First-principles data

| crystal | system | theory | remark | result |
|---|---|---|---|---|
| reaction Ir(EtCp)(CO)2* + O* → Ir(CO)2* + cyclo[C(CH2CH3)(O)CHCHCHCH]* on Ir(111) precovered with 7.4 O per nm² | cell cross-section 1.61 nm^2 | harmonic transition-state theory on optB88-vdW//rev-vdW-DF2 | the same calculation in rev-vdW-DF2 missed its lab check on clean surfaces' barriers; the barrier may be too low, as DFT didn't follow the whole path; DFT didn't follow the whole path; may be too fast, as any rise to the separated fragments isn't counted | log10 of the forward rate constant in s⁻¹ (200 °C, per site at unit coverages) -3.2; log10 of the forward rate constant in s⁻¹ (300 °C, per site at unit coverages) -0.3; log10 of the forward rate constant in s⁻¹ (400 °C, per site at unit coverages) 1.7 |
| reaction Rh(CH<sub>2</sub>CHCH<sub>2</sub>)<sub>3</sub>* + O* → Rh(CH<sub>2</sub>CHCH<sub>2</sub>)<sub>2</sub>* + CH<sub>2</sub>CH(CH<sub>2</sub>)O* on the Rh(100) surface | - | harmonic transition-state theory on optB88-vdW//rev-vdW-DF2 | the same calculation in rev-vdW-DF2 missed its lab check on barriers; a bond is so stretched that an adsorbate may be little more than its pieces; the barrier may be far too high, as the path may not begin at the reactant's lowest pose; the path may not begin at the reactant's pose; DFT didn't follow the whole path | log10 of the forward rate constant in s⁻¹ (200 °C, per site at unit coverages) 0.1; log10 of the forward rate constant in s⁻¹ (300 °C, per site at unit coverages) 2.2; log10 of the forward rate constant in s⁻¹ (400 °C, per site at unit coverages) 3.7 |
| the reaction N2H4* → NH2NH* + H* on Ru(0001) precovered with 9.8 CO per nm² | 1.02 nm² cell | harmonic transition-state theory on optB88-vdW//rev-vdW-DF2 | the same calculation in rev-vdW-DF2 missed its lab check on clean surfaces' barriers | log10 of the forward rate constant in s⁻¹ (200 °C) 1.8; log10 of the forward rate constant in s⁻¹ (300 °C) 3.8; log10 of the forward rate constant in s⁻¹ (400 °C) 5.2; log10 of the backward rate constant in s⁻¹ (300 °C, per site at unit coverages) -1.2 |